Computed values

Cu (110), bare, reaction Hf(NMe2)4 → Hf(NMe2)3* + NMe2* (Hf(NMe2)4 = tetrakis(dimethylamido)hafnium) at a full inhibitor layer of aniline (bound by aniline → C6H6N* + ½ H2; 3.7 per nm²), 1.08 nm² cell by rev-vdW-DF2//r2SCAN+rVV10 (remark: not checked against measurements) → reaction energy from the separated reactants to the adsorbed products 0.80 eV
TiN(111) slab with NH groups filling all the positions that would continue the N sublattice, reaction N-H* + MoF6 → N-MoF5* + HF, 0.93 nm² cell by rev-vdW-DF2//r2SCAN+rVV10 (remark: not checked against measurements) → reaction energy from the separated reactants to the adsorbed products -1.52 eV, overall energy change of reaction from isolated reactants to isolated products -0.99 eV, desorption energy E_des of the gas-phase product 0.52 eV
amorphous Si3N4 with 4.3 NH2 and 4.3 NH per 100 Å² of surface, reaction [C2H3O2]* + MoCp2H2 → H* + [C2H3O2]MoH(C5H5)2 (MoCp2H2 = bis(cyclopentadienyl)dihydridomolybdenum) at a full inhibitor layer of acetic acid (bound by AcOH + NH2* → C2H3O2* + NH3; 4.3 per nm²), less one molecule per cell,, 1.16 nm² cell by optB88-vdW//r2SCAN+rVV10 (remark: not checked against measurements; its edge-sharing tetrahedra may be unusually reactive; one patch of a glass that a learned potential made; the slab has a lower form) → reaction energy from the separated reactants to the adsorbed products 0.15 eV, overall energy change of reaction from isolated reactants to isolated products 1.38 eV
Ru (0001), bare, reaction SiH(NMe2)3 → Si(NMe2)3* + H* (SiH(NMe2)3 = tris(dimethylamino)silane) at a full inhibitor layer of butanethiol (bound by BuSH → C4H9S* + ½ H2; 5.7 per nm²), less one molecule per cell,, 1.57 nm² cell by rev-vdW-DF2//r2SCAN+rVV10 (remark: not checked against measurements) → reaction energy from the separated reactants to the adsorbed products 1.73 eV
non-crystalline HfO2 (OH coverage 6.7 nm⁻²) carrying the Mo(cht)(CO)2* fragment of Mo(cht)(CO)3 → Mo(cht)(CO)2* + CO, reaction Mo(cht)(CO)2* + H2 → Mo(cht)(CO)(H2)* + CO (with further changes of bonds), 1.19 nm² cell by r2SCAN+rVV10 (remark: not checked against measurements; one patch of a glass that a learned potential made; other bonds change too; the precursor's own reaction is doubtful; the reference surface relaxed to a lower form; the surface rearranged as it relaxed) → overall energy change of reaction from isolated reactants to isolated products 1.54 eV, desorption energy E_des of the gas-phase product 0.04 eV
Si(100)-(2×1), with one NH2 and one H on each dimer, and every NH2 on the same side of the row, reaction [C4H9S]* + HfCl4 → Cl* + [C4H9S]HfCl3 at a full inhibitor layer of butanethiol (bound by BuSH + NH2* → C4H9S* + NH3; 3.4 per nm²), less one molecule per cell,, 1.18 nm² cell by HSE06-D3(BJ)//r2SCAN+rVV10 (remark: not checked against measurements) → reaction energy from the separated reactants to the adsorbed products -0.89 eV
Co native oxide surface model: wurtzite CoO(0001), 5.7 OH/nm², all bridging, reaction MoCl5 → MoCl4* + Cl* at a full inhibitor layer of 3-hexyne (bound by hexyne + H* → C6H11*; 2.8 per nm²), 1.40 nm² cell by r2SCAN+rVV10 (remark: not checked against measurements) → reaction energy from the separated reactants to the adsorbed products -1.01 eV
α-cristobalite SiO2(101) slab terminated by single silanols at a coverage of 4.9 nm⁻², reaction O-H* + HfCp(NMe2)3 → O-Hf(C5H5)(NMe2)2* + HNMe2 (HfCp(NMe2)3 = (cyclopentadienyl)tris(dimethylamido)hafnium), 1.63 nm² cell by ωB97M-V//r2SCAN+rVV10 (remark: not checked against measurements) → reaction energy from the separated reactants to the adsorbed products -2.37 eV, overall energy change of reaction from isolated reactants to isolated products -1.59 eV, desorption energy E_des of the gas-phase product 0.78 eV